Computed values

[RPBE//rev-vdW-DF2] HCOOH on PF3-precovered Ru(0001) (2.9 PF3/nm²), 1.02 nm² of surface per periodic cell (remark: the same calculation in rev-vdW-DF2 missed its lab check on clean surfaces): adsorption energy (negative if bound) = -0.20 eV, change in adsorption energy from the clean surface (positive if weaker) = -0.02 eV
[r²SCAN on HSE06 geometries] alpha-Al2O3 in R-3c, interstitial Rh, charge +1, spin 1, about S6 symmetry, nucleus: Al with 6 O at 1.83 to 1.98 Å, 3.7 Å from the atom with the most spin, mean of 6 alike: quadrupole coupling eQVzz/h of ²⁷Al = -3.59 MHz, net spin on the atom (in its Voronoi cell) = 0.003 electrons
[HSE06 ΔSCF on r²SCAN geometries] In-Zn-O in the amorphous phase (In:Zn at. ratio 2:1), O atom (of a hydroxyl; neighbours Zn at 1.99 Å (which has 4 O), In at 2.15 Å (5 O), Zn at 2.32 Å (5 O); H at 0.987 Å; 0.99 Å from the defect) at interstitial H (charge +1; as a hydroxyl; nearest metals Zn at 2.3 Å, Zn at 2.4 Å, In at 2.7 Å, Zn at 2.9 Å and In at 2.9 Å) (remark: a learned potential made the glass; without the cell's charged background, about 0.2 eV higher per unit of positive charge): core-level O 1s binding-energy shift (relative to its element's mean in the defect-free film) = 1.82 eV
[r²SCAN molecular dynamics] monolayer of MoS2, then modified (S replaced by 2 O: 8.6 per nm²), recoil ejection of MoO from the surface, kick along the outward normal to the group MoO as a whole with ligands that it shared with its neighbours, which has 3 Mo-S, 3 Mo-O and 1 O-Mo bonds to the surface and whose Mo lies 3.35 Å below the highest atom, 1.40 nm² cell at 0 K, one trajectory after a recoil of 11.96 eV, the departing fragment being the kicked atoms with any ligands that hung on them, less any that have broken away: kinetic energy of the departing fragment along the normal (at 125.77 fs) = 1.13 eV, kinetic energy of the departing fragment along the normal (at 167.59 fs) = 0.63 eV, kinetic energy of the departing fragment along the normal (at 221.59 fs) = 0.36 eV